{"formula": "amorphous oxide with a metal composition of In:Ga:Zn = 3:2:1", "case": "O atom (bonded to 1 In and 2 Ga; 2.62 Å from the defect) at an O vacancy holding two H (charge 0; as two H on metals; the missing O was bonded to 1 In, 1 Ga and 1 Zn; nearest metals Ga at 1.8 Å, Zn at 1.9 Å, In at 2.2 Å, Ga at 3.2 Å and Ga at 3.5 Å)", "xc": "r²SCAN", "remark": "not checked against measurements; a learned potential made the glass; with the core hole its sign may differ", "initial-state O 1s core-level binding energy shift relative to the O average in the defect-free film [eV]": 0.24, "initial-state oxygen 1s core-electron binding energy minus that of the same atom without the defect [eV]": 0.04}
{"formula": "Si–Si bond cleavage in the silicon cluster model SiHF₂-SiH₃ by OH⁻ in the presence of N(CH₃)₄⁺ in aqueous solution", "case": "1 M pre-complexed etchant, +3 explicit H2O, associative route", "xc": "LC-ωPBE-D3(BJ)/SMD//B3LYP-D4", "remark": "this method missed its lab check; the change with temperature is unreliable", "log10 of the Eyring rate constant per bond (s⁻¹) at 80 °C and 1 M preassociated etchant": 2.7}
{"formula": "In-doped tetragonal (P42/nmc) ZrO₂ with In on 6.25% of cation sites and compensating vacancies on 1.56% of O sites", "case": "epitaxial constraint: polar phase (001), biaxial strain 0%, orientation of lowest energy for this phase, 1 SQS, Zr₃₀In₂O₆₃", "xc": "r2SCAN+rVV10", "mean net Bader charge of O [e]": -1.34}
{"formula": "a-InZnO (In:Zn = 2:1)", "case": "In atom (neighbours O at 2.15, 2.16, 2.26, 2.26, 2.29 and 2.35 Å; nearest metal In at 3.12 Å), pristine, quenched model 5", "xc": "r²SCAN", "remark": "not checked against measurements; a learned potential made the glass", "initial-state In 1s core-level binding energy shift relative to the In average in the defect-free film [eV]": 0.20}
{"formula": "adsorbate-free Ru(0001)", "case": "band of the antisymmetric C-H stretch of CH3 bonded to Ga (4 modes per cell) at the reacting site after the step GaMe3 → GaMe2* + Me*, cell area 1.0 nm²", "xc": "r2SCAN+rVV10", "remark": "such values missed their lab check in r2SCAN+rVV10; the product may have lower forms", "ν̃_harm of the band's lowest-wavenumber component [cm-1]": 3088, "highest harmonic normal-mode frequency within the band [cm-1]": 3118}
{"formula": "carbon", "sg": "Fd3̄m", "case": "mercury substitutional, charge -1, spin 1/2, about C3v symmetry, nucleus: C with 4 C at 1.52 to 1.55 Å, 5.39 Å from the atom with the most spin, mean of 3 alike", "xc": "DD-PBE0 on HSE06 geometries", "A_iso(¹³C) [MHz]": 13.0, "dipolar part of the ¹³C hyperfine interaction, (A∥ − A_iso)/2 [MHz]": 1.51, "∫(ρ↑ − ρ↓) dV over the atom's Voronoi cell [electrons]": 0.011}
{"formula": "(Ca, Zr)-codoped w-GaN with Ca on 8.33% and Zr on 8.33% of cation sites", "case": "(0001) film, biaxial strain ε = -2%, one Ga₄₀Ca₄Zr₄N₄₈ quasirandom cell, lowest-lying unconstrained +P to −P path found, 48 f.u.", "xc": "LDA", "remark": "not checked against measurements", "switching barrier E_b [meV per formula unit]": 102.2}
{"formula": "diffusion of the pair of substitutional Cu and a vacancy on Al sites along the Σ5 (310)[001] symmetric tilt grain boundary in CsCl-type RhAl", "xc": "RPBE", "remark": "not checked against measurements", "migration activation energy E_a,m parallel to [001] [eV]": 1.15, "migration activation energy E_a,m parallel to [13̄0] [eV]": 4.07, "migration barrier along the easiest direction, referenced to bulk [eV]": -1.09, "migration barrier in the easiest direction minus the bulk's, plus the segregation energy [eV]": -1.33}